{"compound": "WTaNb2C4", "space_group": "P4/mmm", "method": "r2SCAN", "average volume per atom [A^3/atom]": 11.0}
{"compound": "2H-SnS2", "space_group": "P-3m1", "method": "LDA", "CBM effective mass [mₑ]": 0.36}
{"compound": "Ta2Si", "space_group": "I4/mcm", "method": "r2SCAN", "average volume per atom [A^3/atom]": 16.0}
{"compound": "YNaSe2", "space_group": "R-3m", "system": "biaxially strained by -2.4% in the (0001) plane", "method": "PBEsol", "elastic stiffness constant C33 [GPa]": 66.51, "elastic stiffness constant C44 [GPa]": 25.00, "strain-induced change in total energy [meV atom⁻¹]": 9.495, "average in-plane stress (tensile positive) [GPa]": -2.550, "Voigt-Reuss-Hill Poisson ratio ν_VRH": 0.252, "longitudinal sound velocity v_l (polycrystalline) [km s⁻¹]": 4.278}
{"compound": "Pt7Sb", "space_group": "Fm-3m", "method": "PBEsol", "DOS within ~0.2 eV of E_F [states/eV per atom]": 1.089}
{"compound": "K2S", "space_group": "Fm-3m", "method": "GLLB-SC", "CBM effective mass [mₑ]": 0.45}
{"compound": "HfSiC2", "space_group": "P-4m2", "method": "PBEsol", "min. optical phonon freq. at Γ (imag. as negative) [cm-1]": 212.2}
{"compound": "ZnSr2N2", "space_group": "I4/mmm", "system": "biaxially strained by +0.75% in the (001) plane", "method": "PET-MAD-S 1.6 (machine-learned potential)", "strain-induced change in total energy [meV atom⁻¹]": 0.924, "average in-plane stress (tensile positive) [GPa]": 1.026}